Calculated properties

formula, symmetry, case, functional, remark, result
stack of two MoSSe monolayers with opposing dipoles (Se-Mo-S/S-Mo-Se) in the AbA BcB arrangement, -, "at +4% biaxial strain, sites lettered from the bottom, anions in capitals", rev-vdW-DF2, not checked against measurements, potential step ΔV (upper minus lower vacuum) -85.0 mV; in-plane rigid-layer mode frequency 20.8 1/cm; interlayer breathing mode of rigid layers 35.0 1/cm; valence band splitting at the K point (top two bands) 89 meV; avg. ESP at upper-layer atoms minus avg. ESP at lower-layer atoms -84.2 mV
Sn_4 on Ru(0001) with 1 ML of H in fcc hollows, -, unreacted with the surface, r²SCAN+rVV10, "this method missed its lab check; the heaped form may be barely stable, or a saddle", E(heaped or upright) − E(flat-lying) 1.90 eV
alpha-Al₂O₃, R3̄c, "Li(Al), charge -1, spin 1/2, about C1 symmetry, nucleus: Li with 5 O at 1.83 to 2.23 Å, part of the defect, 2.41 Å from the atom with the most spin", HSE06, -, isotropic hyperfine constant a(⁷Li) -2.39 MHz; ⁷Li dipolar hyperfine coupling T (A∥ = a_iso + 2T) 1.91 MHz; quadrupole coupling constant χ(⁷Li) -0.16 MHz; N↑ − N↓ in the atom's Voronoi cell 0.002 electrons
bilayer of α-In2Se3-type Al2Se3 (fourfold side up) on α-In2Se3-type Al2Se3 (fourfold side down) midway between AbBcA BcAaB and AbBcA CaBbC stacking, -, "sites lettered from the bottom, anions in capitals", r²SCAN+rVV10, not checked against measurements, E_rel (reference: AbBcA BcAaB stacking) 16.64 meV per unit cell; interlayer distance between facing atomic planes 3.446 Å
GaN, -, "P(N)-Ca(Ga) associate, charge 0, spin 1/2, about C3v symmetry, nucleus: Ca with 4 N at 2.18 to 2.58 Å and 1 P at 2.61 Å, part of the defect, 2.61 Å from the atom with the most spin", PBEsol on HSE06 geometries, the isotropic part lacks core polarization, a_iso for calcium-43 -7.59 MHz; anisotropic ⁴³Ca hyperfine constant b (A∥ = a + 2b) -4.77 MHz
a-In–Ga–Zn–O with cation ratio In:Ga:Zn = 1:2:1, -, "In atom (bonded to 6 O; to 5 O without the defect; 3.86 Å from the defect) at interstitial H (charge -1; as a hydroxyl; nearest metals Ga at 2.4 Å, Ga at 2.5 Å, In at 3.1 Å, Ga at 3.3 Å and Ga at 3.3 Å)", r2SCAN, "not checked against measurements; a learned potential made the glass; metals trap two of the electrons, and in HSE06 such forms are almost never as stable as charge +1; includes a lasting rearrangement of the glass; without the cell's charged background, about 0.2 eV higher per unit of positive charge; with the core hole its sign may differ", "initial-state In 1s core-level binding energy shift relative to the In average in the defect-free film -0.25 eV; ΔE_B(In 1s, initial state) with respect to the same site in the defect-free cell -0.39 eV"
neutral Hf–O bond hydrolysis in Hf(OH)₃–OHf(OH)₃ (HfO₂ cluster model) in water, -, "6 further explicit waters, in pure water, hydrolysis", ωB97M-V/SMD//B3LYP-D4, "this method missed its lab check; includes the metal's uptake of water; the metal may hold too few waters; forms with a further bridge, which can be much lower, were left out", free energy of the pre-reaction complex with respect to the isolated reactants at 25 °C -129.1 kJ/mol; Gibbs free energy of activation for Hf–O bond cleavage at 25 °C relative to the separated reactants -79.5 kJ/mol; ΔG(separated reactants → product complex) at 25 °C -106.1 kJ/mol
reaction Al(CH3)2(Cp)* → Al(CH3)2* + (Cp)* on Al/Cu-terminated θ-CuAl2(101), -, -, optB88-vdW//rev-vdW-DF2, the same calculation in rev-vdW-DF2 missed its lab check, activation energy from the adsorbed reactant 0.37 eV; energy of the activated complex relative to the reactant in the gas phase -0.93 eV
antipolar o-HfO₂ (Pbca) with 18.8% Tb cation substitution compensated by 4.69% vacancies on the O sublattice, -, "stress-free, one quasi-random Hf26Tb6O61 cell", HSE06 on r²SCAN+rVV10 geometries, not checked against measurements; the polar phase is strongly distorted; a more distorted form of the stress-free antipolar phase is lower, energy above the polar orthorhombic phase (Pca2_1) 35.8 meV per formula unit
Co(CO)₂* ⟶ Co(CO)* + CO* on Al/Co-terminated CoAl(110) with a prior CO areal density of 6.6 per nm², -, 0.91 nm² cell, harmonic transition-state theory on RPBE//rev-vdW-DF2, -, "log10 of the reverse rate coefficient in s⁻¹ per surface site at 300 °C, for unit coverages of the reacting species 5.7"
amorphous HfO2 on amorphous InGaZn4O7, -, "O atom (bonded to 1 H at 0.98 Å, 2 Zn at 1.96 to 2.05 Å and 1 Hf at 2.31 Å; bonded to the added H; 0.8 Å into the amorphous InGaZn4O7 from the interface) at an O vacancy with added 2 H (charge +4; 0.5 Å into the amorphous InGaZn4O7 from the interface) in a stack", HSE06, one small model of the interface; includes a wider rearrangement of the stack; an unsure alignment; atoms move off their sites; the passivant doesn't stay bonded at the defect; the defect has rebonded away from its first site, q_IAO(O) in the ground state -0.98 e
α-quartz SiO₂, P3₂21, "Zr(Si)-Zr(Si) associate, net spin 1 μB at charge +1 and 0 μB at charge 0", DD-r²SCAN, "it has rearranged away from the named sites; the pair isn't bound at some charges; one vibration describes it poorly; from an extrapolated curve; such barriers missed their lab check, and real ones can be far lower", "classical activation energy for hole capture at charge 0, from the CC diagram 0.02 eV"
C, Fd-3m, "Cr on C's site, in its lowest form at each charge", HSE06, -, "ΔE^f (q = 0, hydrostatic, ΔV/V_0 = -1.5%) 437 meV; ΔE^f (q = 0, hydrostatic, ΔV/V_0 = +1.5%) -428 meV; ΔE_f at -2% biaxial strain in the (001) plane, lowest-energy defect orientation, q = 0 1007 meV; ΔE_f at +2% biaxial strain in the (001) plane, lowest-energy defect orientation, q = 0 -1016 meV; change in defect formation energy at -1% strain under uniaxial stress along [110] for charge state 0, most favorable orientation 246 meV; change in defect formation energy at +1% strain under uniaxial stress along [110] for charge state 0, most favorable orientation -255 meV"
single Nb adatom on one-layer MoSe₂, -, -, transition-state theory on HSE06//r²SCAN+rVV10 with r²SCAN+rVV10's prefactor, the same calculation in r2SCAN+rVV10 missed its lab check on barriers, single-path hopping rate in the most favorable direction at 25 °C 210 s⁻¹; single-path hopping rate in the most favorable direction at 100 °C 28000 s⁻¹; single-path hopping rate in the most favorable direction at 250 °C 7.1e+06 s⁻¹; single-path hopping rate in the most favorable direction at 400 °C 1.5e+08 s⁻¹
N_Si defect near the polar-face SiO₂/4H-SiC interface, -, "0.6 Å into the 4H-SiC from interface 2, the C face, (000-1), of 4H-SiC against SiO2, at a site bonded to 4 C", HSE06, one site in one model, "net spin polarization N↑ − N↓ in charge state -2 1 Bohr magnetons; length of the shortest bond formed by the N atom, with C, charge state -2 1.419 Å; intrinsic atomic orbital (IAO) partial charge of N in charge state -2 -0.77 e; largest local magnetic moment by Hirshfeld analysis, on C, charge state -2 0.41 Bohr magnetons"
surface reaction HCOOH* → COOH* + H* over Mo(110) in the presence of 2.3 adsorbed acac groups per nm², -, "1.75 nm² cell, acac: acetylacetonate", harmonic transition-state theory on rev-vdW-DF2, this method missed its lab check on clean surfaces' barriers; the layer has a lower arrangement that the search missed; any barrier to entering the layer is left out; the saddle is mainly another motion than the bond's breaking, "log10 of the reactive sticking coefficient at 300 °C, neglecting site blocking by the layer 0.0"
a shorted capacitor of wurtzite ZnO (0001) between C-ended TiC(111) electrodes, -, "8 cation planes thick, rock-salt TiC strained to fit the film, abrupt single-domain model, planes counted from the interface that the polarization points away from", r²SCAN+rVV10, not checked against measurements; the electrode is strained by up to 5.7%; an electrode reconstructed, cation ⟨q_Bader⟩ in cation layer 7 1.27 e; cation ⟨q_Bader⟩ in cation layer 8 1.21 e
baddeleyite-type HfO₂, -, "Liᵢ-In(Hf) associate, charge +1, spin 1/2, about C1 symmetry, nucleus: O with 2 Hf at 2.06 to 2.13 Å, 1 Li at 2.13 Å and 1 In at 2.15 Å, 4.95 Å from the atom with the most spin", DD-PBE0 on HSE06 geometries, "the sign means little, as η is near 1", ¹⁷O NQCC -2.32 MHz
zircon-type ZrSiO₄, -, "Va(O)-N(O) associate, charge 0, spin 1/2, about Cs symmetry, nucleus: Zr with 7 O at 2.06 to 2.24 Å, 3.76 Å from the atom with the most spin", DD-PBE0 on HSE06 geometries, this charge is never the stable one; the isotropic part lacks core polarization, anisotropic component (A∥ − A_iso)/2 of the ⁹¹Zr hyperfine tensor -6.52 MHz
S diffusion along the Cu(111)/O-terminated α-quartz SiO₂(0001) coincidence interface, -, "matched at 4:1 surface cells, rotated by 0°, SiO2 strained by 2.8% and 2.8%", PBEsol, the same calculation in r2SCAN missed its lab check; an idealized interface, segregation energy from the energetically most favorable site in bulk copper (negative if exothermic) -1.21 eV
P63mc 4H-SiC with 2.78% Ti occupancy of the Si sublattice (1.3×10²¹ cm⁻³), -, "periodic array of neutral dopants, site beside 4 C (quasi-cubic), at the undoped r2SCAN lattice, site symmetry 3m, no spin-orbit coupling", TASK on r²SCAN geometries, "not checked against measurements; another form is close in energy, and other methods may prefer it", "doping-induced valence band edge shift (aligned at the host cores) -0.081 eV; unfolded weight at the valence band edge E_v 95 %; Ti contribution to the valence band maximum 1.2 %; shift of the conduction band minimum on doping, referenced to the host atomic cores -0.072 eV; band-unfolding weight of the CBM state 80 %; fraction of the conduction band edge state on titanium 42 %"
amorphous In-Ga-O with In:Ga = 1:1, -, "O atom (bonded to 3 Ga at 1.86 to 1.91 Å), defect-free, quenched sample 5", HSE06 on r²SCAN geometries, such values missed their lab check; a learned potential made the glass, NQCC C_Q for ¹⁷O 6.30 MHz
3C-SiC (F-43m) with Mn on 3.12% of the C sites (1.5×10²¹ cm⁻³), -, "periodic array of neutral dopants, at the undoped r2SCAN lattice, site symmetry m, no spin-orbit coupling", r2SCAN, "not checked against measurements; another form is close in energy, and other methods may prefer it; the valence band edge is ill-defined", calculated mean energy of the second-lowest minority-spin Mn d level in the gap (above the valence band edge) 1.05 eV; calculated bottom of the second-lowest minority-spin Mn d level in the gap (above the valence band edge) 0.900 eV; calculated top of the second-lowest minority-spin Mn d level in the gap (above the valence band edge) 1.10 eV; filling of the second-lowest minority-spin Mn d level in the gap 100 %; share on Mn of the second-lowest minority-spin Mn d level in the gap 62 %
cubic TiC, Fm3̄m, "N bound to the Ti vacancy, N next to 5 Ti, host C displaced off the lattice sites, including the vacancy's formation, N taken from N2 gas, removed Ti referred to the pure element", r2SCAN, not checked against measurements, dissolution energy neglecting zero-point vibrations 4.21 eV; ZPE-corrected solution energy 4.23 eV
polar orthorhombic (Pca21) Hf0.5Zr0.5O2 with Pr on 12.5% of the cation sites and compensating vacancies on 3.12% of the O sites, -, "stress-free, one quasi-random Hf14Zr14Pr4O62 cell", PBEsol, not checked against measurements, "VRH bulk modulus 191 GPa; Hill shear modulus, G_H 81 GPa"
the reaction CNH2* → NH2* + C* on Al-terminated NiAl(100), -, -, harmonic transition-state theory on RPBE//rev-vdW-DF2, -, "log₁₀ of the forward rate constant k_f (s⁻¹) at 200 °C 9.5; log₁₀ of the forward rate constant k_f (s⁻¹) at 300 °C 10.2; log₁₀ of the forward rate constant k_f (s⁻¹) at 400 °C 10.7; log10 of the reverse rate coefficient in s⁻¹ per surface site at 300 °C, for unit coverages of the reacting species -8.6"
non-crystalline InGaZnO₄ formed by cooling at 270 kelvin per picosecond, -, "O atom (bonded to 2 In and 1 Zn; to 2 In and 1 Ga without the defect; 2.59 Å from the defect) at an O vacancy with one H 4.0 Å away (charge -1; as H on metal; the missing O was bonded to 2 In and 1 Ga; the metals nearest to the vacant site are Zn at 1.7 Å, In at 2.0 Å, In at 2.5 Å, Zn at 3.0 Å and Ga at 3.5 Å)", r2SCAN, "such values missed their lab check; a learned potential made the glass; it may ionize in a larger cell; metals trap two of the electrons, and in HSE06 such forms are almost never as stable as charge +1; the sign means little, as η is near 1", NQCC C_Q for ¹⁷O -2.26 MHz; electric-field-gradient (EFG) asymmetry η 0.93
amorphous Ga-Zn-O with Ga:Zn = 5:1, -, "O atom (bonded to 3 Ga; 2.73 Å from the defect) at an O vacancy holding one H (charge -1; as H on metal; the missing O was bonded to 2 Ga and 1 Zn; nearest metals Ga at 1.6 Å, Ga at 1.6 Å, Zn at 2.3 Å, Ga at 2.9 Å and Ga at 3.1 Å)", LAK on r²SCAN geometries, such values missed their lab check; a learned potential made the glass; metals trap two of the electrons, NQCC C_Q for ¹⁷O 5.39 MHz
Al/Ru-terminated RuAl(110): AlH₂(N(CH₃)₃)* -> AlH₂* + N(CH₃)₃*, -, -, harmonic transition-state theory on RPBE//rev-vdW-DF2, -, "log₁₀ of the forward rate constant k_f (s⁻¹) at 200 °C -6.9; log₁₀ of the forward rate constant k_f (s⁻¹) at 300 °C -3.5; log₁₀ of the forward rate constant k_f (s⁻¹) at 400 °C -1.1; log10 of the reverse rate coefficient in s⁻¹ per surface site at 300 °C, for unit coverages of the reacting species 2.6"
beta-Ga₂O₃, C2/m, "Ti(Ga)-C(O) associate, charge -1, on the O site with 4 Ga at 1.87 to 2.07 Å and the Ga site with 6 O at 1.94 to 2.07 Å, atom: Ga with 5 O at 1.94 to 2.35 Å and 1 C at 1.95 Å, 2.0 Å from the defect", r2SCAN, -, ground-state Bader charge of Ga 1.81 e; defect-induced change in the Bader charge on gallium -0.19 e
reaction Rh(C2H4)2(Cp)* → Rh(C2H4)2* + (Cp)* on Rh(211) precovered with 11.2 H per nm², -, 1.78 nm² cell, harmonic transition-state theory on rev-vdW-DF2, "this method missed its lab check on clean surfaces' barriers; no saddle, as the path falls straight to the products; may be too fast, as any rise to the separated fragments isn't counted", "log10 of the reactive sticking coefficient at 300 °C, neglecting site blocking by the layer 0.0"
hexagonal VN, P6̄m2, "Be diffusion by exchange with a vacancy, on N's site, paired with a vacancy of N", r2SCAN, this method missed its lab check; a structure wasn't relaxed in its final electronic state, diffusion activation energy at constant vacancy concentration 2.01 eV